DFT results

## CsAuO [Cmcm], (100) surface, 5.8 Å film
DFT (PBEsol) results
electron affinity: 1.25 eV

## 3R-tungsten disulfide [R3m, no. 160], free-standing 2D crystal, 3 layers
rev-vdW-DF2 results
remark: doubtful
electron affinity: 4.04 eV

## MgSnS2 [P4/mmm], (110) surface, 5.6 Å film
DFT (PBE) results
electron affinity: 3.03 eV

## HfPt2S6 [P-31m, no. 162], free-standing 2D crystal, 2 layers
PBE+D3(BJ) results
electron affinity: 4.79 eV

## Al5GaSe3S3, free-standing 2D crystal
DFT (PBE) results
remark: doubtful
electron affinity: 3.79 eV

## SnSi3(100) slab [Pmma, no. 51], 4.0 Å film, hydrogen-capped
DFT (PBEsol) results
electron affinity: 3.22 eV

## γ-copper(I) bromide(110) slab, 8.1 Å film
hybrid DFT (HSE06) results
electron affinity: 3.34 eV

## Cd4ZnS3Se2(100) slab [Imm2, no. 44], 4.1 Å film
DFT-LDA results
electron affinity: 3.88 eV

## AgI [Fm-3m], (110) surface, 8.5 Å film
DFT-LDA results
electron affinity: 4.12 eV

## SC16 GaAs [Pa-3], (110) surface, 12.2 Å film
DFT (r2SCAN) results
electron affinity: 4.33 eV
experimental value: GaAs (F-43m): electron affinity 4.07 eV (single crystal, (110) face, photoelectric threshold minus gap)

## beta-H2NiO2, free-standing 2D crystal, 1 layer
r2SCAN+rVV10 results
electron affinity: 1.04 eV

## CdSn2O3(100) slab [C2/m, no. 12], 13.7 Å film
PBE0@PBE results
electron affinity: 2.36 eV

## orthorhombic magnesium germanium nitride(010) slab, 13.3 Å film
DFT (PBE) results
electron affinity: 3.22 eV

## Li4NH [I41/a], (001) surface, 9.8 Å film
DFT (r2SCAN) results
electron affinity: 1.23 eV

## YSc2InN4(100) slab [I-4m2, no. 119], 4.6 Å film
DFT (PBEsol) results
electron affinity: 2.65 eV

## YScN2, film, in (100) orientation,, about 8 Å thick ({110} on the underlying cubic axes), with Ga for the outermost Y
DFT (PBEsol) results
electron affinity: 4.38 eV

## InGa2As3 [Imm2], (100) surface, 8.1 Å film
HSEsol results
electron affinity: 3.77 eV

## Sc3C2F(11-20) slab [P-3m1, no. 164], 6.6 Å film
DFT (PBEsol) results
electron affinity: 2.54 eV

## Mg2SnSiN4 [I-4], (100) surface, 4.7 Å film
HSE06@PBE results
electron affinity: 3.54 eV

## ilmenite-type lithium niobate(0001) slab [R-3, no. 148], 18.9 Å film
DFT (PBE) results
electron affinity: 2.71 eV
experimental value: LiNbO3 (R3c): electron affinity 1.5 eV

## InGaAlP3 [P3m1], (11-20) surface, 7.9 Å film
DFT (PBE) results
electron affinity: 4.10 eV

## Hg2Mg3S4Se(11-20) slab [R3m, no. 160], 6.2 Å film
hybrid DFT (HSE06) results
electron affinity: 3.58 eV

## germanium (Ge) [I4/mmm, no. 139], (101)-oriented surface, 10.3 Å film, hydrogen-capped
DFT-LDA results
electron affinity: 4.03 eV

## rhombohedral bismuth selenide, free-standing 2D crystal, 2 layers
HSE06@PBE results
electron affinity: 4.92 eV

## WMoS2Se2 [Pm, no. 6], free-standing 2D crystal, 1 layer
rev-vdW-DF2 results
electron affinity: 3.94 eV

## cubic cesium iodide(110) slab, 16.5 Å film
DFT (r2SCAN) results
electron affinity: 1.13 eV
experimental value: CsI (Pm-3m): electron affinity 0.1 eV

## rock salt cadmium oxide(001) slab, 14.1 Å film
hybrid DFT (HSE06) results
electron affinity: 4.76 eV

## sodium hydride (NaH) [Fm-3m, no. 225], (001)-oriented surface, 12.0 Å film
DFT (PBE) results
electron affinity: 0.91 eV

## scheelite strontium tungstate(001) slab [I41/a, no. 88], 8.9 Å film
DFT (PBEsol) results
electron affinity: 2.91 eV

## PbCdSSe(11-20) slab [R3m, no. 160], 8.1 Å film
DFT-LDA results
electron affinity: 3.67 eV

## CdZnO2(010) slab [Pmc21, no. 26], 18.2 Å film
DFT (PBE) results
electron affinity: 5.15 eV

## 2H-silicon carbide(10-10) slab [P63mc, no. 186], 13.3 Å film, hydrogen-capped
DFT (PBE) results
electron affinity: 2.35 eV